{"formula": "Fr2PtSe2", "sg": "Immm, no. 71", "xc": "r2SCAN+rVV10", "electron effective mass along a [mₑ]": 0.60, "electron effective mass me* along the b direction [mₑ]": 0.93, "effective mass of electrons along the crystallographic c axis [mₑ]": 2.3}
{"formula": "InGaF4", "sg": "Cmcm", "xc": "DFT (r2SCAN)", "remark": "elastically unstable", "volumetric mass density [g/cc]": 4.57}
{"formula": "La2Pd7Al12", "sg": "P-6", "xc": "DFT (r2SCAN)", "avg. Bader vol. (La) [Å³]": 22.0, "avg. Bader vol. (Pd) [Å³]": 28.9, "avg. Bader vol. (Al) [Å³]": 9.6}
{"formula": "Y2Pd3Ga4", "sg": "Cmce", "xc": "DFT (r2SCAN)", "E_form [eV per atom]": -0.80}
{"formula": "Ga2Te2Se", "sg": "Cc, no. 9", "xc": "r2SCAN+rVV10", "effective mass of electrons at an angle of 4° to the normal of the ab plane [mₑ]": 0.15, "electron effective mass me* along the b direction [mₑ]": 0.21, "effective electron mass at 4° to the a direction [mₑ]": 0.26}
{"formula": "TmRu2", "sg": "P63/mmc, no. 194", "case": "99Ru nuclear gamma resonance (NGR) spectrum", "xc": "DFT (r2SCAN)", "⟨δ⟩ relative to Ru metal [mm/s]": 0.16}
{"formula": "NaTl4F12", "sg": "I4/mmm, no. 139", "xc": "DFT (r2SCAN)", "D(EF) with spin-orbit interaction [per eV per atom]": 0.08}
{"formula": "NaAgTcCl6", "sg": "P-31c, no. 163", "xc": "r2SCAN shifted to the HSE06 gap", "refractive index in the long-wavelength limit": 2.06, "optical dielectric constant": 4.25, "refractive index n (λ = 589 nm)": 2.20, "long-wavelength birefringence": 0.023, "optical anisotropy Δn (589 nm)": 0.037, "Abbe no.": 8.0}
{"formula": "Sr2Ag17", "sg": "R-3m, no. 166", "xc": "DFT (r2SCAN)", "dNN(Ag–Ag) [Å]": 2.78, "dNN(Sr–Ag) [Å]": 3.40}
{"formula": "EuSbO2I", "sg": "Cmcm", "xc": "DFT (r2SCAN)", "Sb 5p orbital occupancy per atom": 1.6, "barycentre of the filled part of the Sb 5p band referenced to the valence band edge Ev [eV]": -6.36, "O 2p orbital occupancy per atom": 4.9, "barycentre of the filled part of the O 2p band referenced to the valence band edge Ev [eV]": -5.94, "I 5p orbital occupancy per atom": 5.3, "barycentre of the filled part of the I 5p band referenced to the valence band edge Ev [eV]": -4.38}
{"formula": "LuCrF6", "sg": "Fm-3m, no. 225", "xc": "r2SCAN+U", "VB1–VB2 splitting in the spin channel of the VBM [eV]": 0.00}
{"formula": "LiCaGe2", "sg": "Pnma", "xc": "DFT (r2SCAN)", "bare Drude plasma energy [eV]": 2.78, "lowest principal unscreened plasma frequency [eV]": 2.06, "lowest bulk plasmon energy [eV]": 13.71, "solar absorptance at zero transmittance [%]": 60, "visible light transmission (VLT) through a 10 nm film [%]": 38, "width of the photon-energy range with hyperbolic dispersion [eV]": 0.00}